First-principles data

According to r2SCAN on HSE06 geometries, the Co_{i} defect in m-HfO2 (charge 0, spin 1/2, about C1 symmetry, nucleus: Co with 4 O at 1.92 to 2.16 Å and 5 Hf at 2.60 to 2.75 Å, part of the defect and with the most spin) has a ∫(ρ↑ − ρ↓) dV over the atom's Voronoi cell of 1.274 electrons.

According to PBEsol on HSE06 geometries, interstitial Ge in zinc-blende SiGe (F-43m) (an ordered alloy, charge +1, spin 1/2, about Cs symmetry, nucleus: Si with 4 Ge at 2.40 to 2.41 Å, 4.58 Å from the atom with the most spin, mean of 2 alike) (remark: this charge is never the stable one) has a ∫(ρ↑ − ρ↓) dV over the atom's Voronoi cell of 0.024 electrons.

At the r2SCAN on HSE06 geometries level, interstitial Ta in diamond cubic Si (Fd-3m) (charge 0, spin 1/2, about C3v symmetry, nucleus: Si with 4 Si at 2.32 to 2.35 Å, 4.84 Å from the atom with the most spin) (remark: sensitive to the k-mesh) shows a ∫(ρ↑ − ρ↓) dV over the atom's Voronoi cell of 0.030 electrons.

At the HSE06 level, the P_{Si}-Vac_{N} associate in beta-Si3N4 (charge -3, spin 1/2, on the N site with 3 Si at a mean 1.74 Å, about Cs symmetry, nucleus: Si with 4 N at 1.63 to 1.78 Å, 4.07 Å from the atom with the most spin) (remark: its atoms moved far from the named sites) shows a ∫(ρ↑ − ρ↓) dV over the atom's Voronoi cell of 0.013 electrons, a local s-channel spin population (PAW-sphere projection) of 0.003 electrons, a spin-up minus spin-down p occupation in the atom's PAW sphere of 0.004 electrons and a Nd↑ − Nd↓ in the atom's PAW sphere of 0.004 electrons.

At the HSE06 level, the Hf_{In}-Vac_{Ga} associate in monoclinic InGaZnO4 (P2/m) (Ga and Zn ordered in rows, charge -1, spin 1/2, on the In site with 6 O at a mean 2.19 Å, about C1 symmetry, nucleus: Hf with 7 O at 1.97 to 2.41 Å, part of the defect, 4.5 Å from the atom with the most spin) shows a ∫(ρ↑ − ρ↓) dV over the atom's Voronoi cell of 0.000 electrons.

At the r2SCAN on HSE06 geometries level, the N_{C}-Vac_{Si} associate in 3C-SiC (F-43m) (3C polytype, charge 0, spin 3/2, about C3v symmetry, nucleus: C with 3 Si at 1.84 Å, with the most spin, mean of 3 alike) (remark: a state with opposed spins is lower; not HSE06's ground state) shows a ∫(ρ↑ − ρ↓) dV over the atom's Voronoi cell of 0.755 electrons.

According to r2SCAN on HSE06 geometries, the Cu_{C} defect in cubic diamond (C) (charge 0, spin 3/2, about Td symmetry, nucleus: C with 4 C at 1.50 to 1.55 Å, 2.56 Å from the atom with the most spin, mean of 12 alike) has a ∫(ρ↑ − ρ↓) dV over the atom's Voronoi cell of 0.009 electrons.

At the r2SCAN on HSE06 geometries level, the C_{O}-N_{O} associate in α-quartz SiO2 (P3_221) (charge 0, spin 1/2, about C1 symmetry, nucleus: Si with 3 O at 1.62 to 1.64 Å and 1 C at 1.87 Å, 1.87 Å from the atom with the most spin) shows a ∫(ρ↑ − ρ↓) dV over the atom's Voronoi cell of 0.020 electrons.

At the HSE06 level, the Vac_{N} defect in cubic BN (F-43m) (charge +2, spin 1/2, about Td symmetry, nucleus: B with 4 N at 1.55 to 1.57 Å, 2.57 Å from the atom with the most spin, mean of 12 alike) shows a ∫(ρ↑ − ρ↓) dV over the atom's Voronoi cell of 0.003 electrons, a local s-channel spin population (PAW-sphere projection) of 0.001 electrons and a spin-up minus spin-down p occupation in the atom's PAW sphere of 0.001 electrons.

According to HSE06, the F_{i} defect in bixbyite In2O3 (charge 0, spin 1/2, about C1 symmetry, nucleus: F with 2 In at 2.12 to 2.17 Å and 1 O at 2.26 Å, part of the defect, 2.26 Å from the atom with the most spin) has a ∫(ρ↑ − ρ↓) dV over the atom's Voronoi cell of 0.072 electrons, a local s-channel spin population (PAW-sphere projection) of 0.002 electrons and a spin-up minus spin-down p occupation in the atom's PAW sphere of 0.071 electrons.

According to DD-PBE0 on HSE06 geometries, the Vac_{O} defect in zircon-type ZrSiO4 (charge -1, spin 1/2, about Cs symmetry, nucleus: Zr with 7 O at 2.21 to 2.37 Å, with the most spin) has a ∫(ρ↑ − ρ↓) dV over the atom's Voronoi cell of 0.691 electrons.

At the HSE06 level, the Vac_{Si} defect in zircon-type HfSiO4 (charge 0, spin 1, about C1 symmetry, nucleus: Si with 4 O at 1.62 to 1.64 Å, 3.08 Å from the atom with the most spin) (remark: a lower, rearranged state exists; the state is in doubt) shows a ∫(ρ↑ − ρ↓) dV over the atom's Voronoi cell of 0.000 electrons.

At the PBEsol on HSE06 geometries level, the O_{i} defect in monoclinic ZrO2 (charge -1, spin 1/2, about C1 symmetry, nucleus: Zr with 7 O at 2.06 to 2.29 Å, 3.19 Å from the atom with the most spin) (remark: this charge is never the stable one) shows a ∫(ρ↑ − ρ↓) dV over the atom's Voronoi cell of -0.004 electrons.

At the DD-PBE0 on HSE06 geometries level, interstitial Ga in zinc-blende GaP (F-43m) (charge 0, spin 1/2, about Cs symmetry, nucleus: P with 4 Ga at 2.30 to 2.38 Å, 2.3 Å from the atom with the most spin) (remark: this charge is never the stable one; the state is in doubt) shows a ∫(ρ↑ − ρ↓) dV over the atom's Voronoi cell of 0.062 electrons.

At the PBEsol on HSE06 geometries level, the Mn_{Ga} defect in wurtzite GaN (P6_3mc) (charge 0, spin 2, about C3v symmetry, nucleus: Ga with 4 N at 1.93 to 1.96 Å, 3.19 Å from the atom with the most spin, mean of 6 alike) shows a ∫(ρ↑ − ρ↓) dV over the atom's Voronoi cell of 0.015 electrons.

According to HSE06, the Ti_{Sn} defect in rutile SnO2 (P4_2/mnm) (charge +1, spin 1/2, about C2v symmetry, nucleus: Sn with 6 O at 2.02 to 2.20 Å, 2.2 Å from the atom with the most spin, mean of 2 alike) has a ∫(ρ↑ − ρ↓) dV over the atom's Voronoi cell of -0.006 electrons, a local s-channel spin population (PAW-sphere projection) of -0.003 electrons, a spin-up minus spin-down p occupation in the atom's PAW sphere of -0.006 electrons, a Nd↑ − Nd↓ in the atom's PAW sphere of -0.003 electrons and a Nf↑ − Nf↓ in the atom's PAW sphere of 0.001 electrons.